Calculated properties

DFT (r2SCAN) run on tetragonal ScHf₂Zn (I4/mmm, #139) finished: plasma frequency = 2.57 eV, rms Fermi velocity = 2.56 ×10⁵ m/s, resistivity times mean free path = 21.4 ×10⁻¹⁶ Ω m², lowest plasma frequency = 1.58 eV, highest plasma frequency = 2.95 eV, resistivity times mean free path along best axis = 17.2 ×10⁻¹⁶ Ω m²